First-principles data

Formula  Space group  Case  Method  Remark  Result
Ni2Al3  P-3m1  zinc atom occupying a nickel lattice site (Zn_Ni)  optB86b-vdW on r²SCAN geometries  not checked against measurements  solution energy of Zn relative to bulk Zn and bulk Ni 1.42 eV
amorphous Ga-Zn oxide (Ga:Zn = 1:5)  -  O atom (bonded to 4 Zn; 3.13 Å from the defect) at an O vacancy holding two H (charge 0; as two H on metals; the missing O was bonded to 4 Zn; nearest metals Zn at 2.0 Å, Zn at 2.1 Å, Zn at 2.4 Å, Zn at 2.8 Å and Zn at 2.9 Å)  HSE06 on r²SCAN geometries  such values missed their lab check; a learned potential made the glass; includes a lasting rearrangement of the glass  ¹⁷O C_Q 2.13 MHz
MoC  P-6m2  (10-10) cleavage, WC-type structure, cut between atomic planes 1.68 Å apart, with C outermost on one side and Mo on the other  r²SCAN+rVV10 on r²SCAN geometries  not checked against measurements  relaxed work of separation W_sep in the 1×1 surface cell (both surfaces combined) 7.46 J/m^2; ideal work of separation W_sep to create two unrelaxed surfaces 8.46 J/m^2; maximum traction under rigid separation (estimated at the r2SCAN peak-traction opening) 60.1 GPa
ZrN  Fm-3m  S bound to the N vacancy, S next to 6 Zr  DFT (r2SCAN)  -  lowest of the three local vibrational mode energies of S (host atoms fixed) 52 meV; energy quantum of the second-highest of the three localised sulfur vibrations with the host held fixed 52 meV; ħω_max of the three S modes (fixed host) 52 meV
amorphous SiO_x (x = 1.75) in a supercell of composition Si40O70  -  reaction Si-Si + NH3 → Si-NH2 + H-Si of one molecule with one Si-Si bond, at one 2.32 Å bond picked as typical, with the attacked Si bonded to 3 O and 1 Si, and the leaving Si to 2 O and 2 Si at angles of 106°, 106° and 117° to the bond  PBE0-D3(BJ) on r²SCAN+rVV10 geometries  the glass is a bond-switching model; the search may have missed a lower form  calculated supercell bandgap at the Γ point in the transition state 4.25 eV
CH3CH* → CH3C* + H* on Al/Cu-terminated η2-CuAl(001) (axes b < c < a)  -  -  optB88-vdW//rev-vdW-DF2  not checked against measurements  reaction energy for separately adsorbed reactants and products 0.58 eV
bare Si0.5Ge0.5(100), with buckled dimers (p(2×2))  -  N atom (bonded to H and 2 Si, and to Si of the surface) of intact adsorbed SiMe3(NHSiMe3), coverage 0.82 per nm²  HSE06 ΔSCF on r²SCAN+rVV10 geometries  its lab check passed, but had no case like this; one random arrangement of the alloy  N 1s binding energy (referenced to the vacuum level of the adsorbate-free surface, calibrated to one measured line) 404.49 eV
amorphous SiO2 with a surface OH concentration of 4.1 × 10¹⁴ cm⁻²  -  etch step (*O)2Si(OH)2 + HF(g) + NH3(g) → (*O)SiF(OH)2 + *OH + NH3(g) (HF breaking the Si-O back bond, with NH3 as the proton's relay), at a site where one Si atom starts bonded to O at 1.60, O at 1.63, O at 1.64, O at 1.64 Å, 1.45 nm² cell  rev-vdW-DF2//r²SCAN+rVV10  r2SCAN+rVV10 missed its lab check on barriers; a better way to the gas may need less; a higher saddle may lie on the way; one patch of a glass that a learned potential made; one site of one small amorphous model; the saddle covers only a later part of the step; the surface is metastable, as it has a lower form  highest overall barrier between any state and a later state, with the desorption step counted 1.35 eV
Ni(CH3CH(CH2)NCHCHNCH(CH3)CH3) adsorbed on Al-terminated NiAl(100)  -  -  RPBE//rev-vdW-DF2  the same calculation in rev-vdW-DF2 missed its lab check  E_f (vs. Ni(s), CH4(g), NH3(g), H2(g)) 7.45 eV
Mo3Si  Pm-3n  interstitial P, another low site, P next to 1 Si and 5 Mo, 1.42 Å from the nearest ideal Si site  PBEsol on rescaled r²SCAN geometries  not checked against measurements  energy relative to r2SCAN's most stable site (P next to 1 Si and 3 Mo, host Si displaced off the lattice sites), without zero-point energy -0.06 eV
BN  F-43m  O on N's site next to a vacancy of B, charge +1, spin 3/2, about C3v symmetry, nucleus: B with 4 N at 1.53 to 1.57 Å, 1.53 Å from the atom with the most spin, mean of 3 alike  hybrid DFT (HSE06)  a state with opposed spins is lower; not HSE06's ground state; in a test radical the isotropic part was over 25% off the all-electron value  ¹¹B Fermi contact term A_iso -7.56 MHz; b(¹¹B) (A∥ = a + 2b) 1.11 MHz
a 6-atom Au cluster on bare RuAl(110)  -  unreacted with the surface  DFT (PBEsol)  the same calculation in r2SCAN+rVV10 missed its lab check; a larger cell may hold a lower, longer shape  E(heaped or upright) − E(flat-lying) 0.22 eV
vacant Ga site near the interface of pseudomorphic In0.5Ga0.5As on InP(001)  -  5.2 Å into the In0.5Ga0.5As from interface 1, at a site bonded to 4 As, Fermi level at the VBM of In0.5Ga0.5As, against α-Ga  hybrid DFT (HSE06)  one site in one model; a broken-symmetry spin state; a hybrid's energy for a metal is a doubtful reference; not checked against measurements  formation energy, charge state -1 4.13 eV
cleavage of the Zn–O bond in the Zn(OH)(H2O)2–OZn(OH)(H2O)2 cluster (a model of In, Ga, Zn or Sn oxide, e.g. IGZO or ITO) by aqueous HF2⁻  -  3 further explicit waters, etchant at 1 mol/L, an alternative to the lowest path found, a path on which the metal first binds the new group  r²SCAN-D4/SMD//B3LYP-D4  this method missed its lab check; the metal has fewer neighbors than in many solids, so may react far more easily than its film; the metal may hold too few waters; ωB97M-V's barriers on metals are below measured ones; forms with a further bridge, which can be much lower, were left out  Gibbs free energy barrier at 25 °C (largest rise from the reactants or any preceding minimum) 40.4 kJ mol⁻¹
amorphous oxide of In and Ga in the atomic ratio 2:1  -  O atom (bonded to 3 In and 1 Ga; 2.56 Å from the defect) at an O vacancy holding two H (charge +2; as one H on metal and a hydroxyl; the missing O was bonded to 4 In; nearest metals In at 2.1 Å, In at 2.2 Å, In at 2.5 Å, In at 2.6 Å and Ga at 3.6 Å)  LAK on r²SCAN geometries  such values missed their lab check; a learned potential made the glass; the sign means little, as η is near 1  ¹⁷O C_Q -1.75 MHz
gaseous Ni(C2Me2)(CO)3  -  name: (2-butyne)tricarbonylnickel  G0W0@ωB97X-D3(BJ)//ωB97X-D3(BJ)  not checked against measurements  electron binding energy of occupied level 1, numbered downward from the highest with degenerate levels taken together 7.5 eV; electron binding energy of occupied level 2, numbered downward from the highest with degenerate levels taken together 7.8 eV; electron binding energy of occupied level 3, numbered downward from the highest with degenerate levels taken together 8.7 eV; electron binding energy of occupied level 4, numbered downward from the highest with degenerate levels taken together 8.8 eV; electron binding energy of occupied level 5, numbered downward from the highest with degenerate levels taken together 10.2 eV; electron binding energy of occupied level 6, numbered downward from the highest with degenerate levels taken together 10.8 eV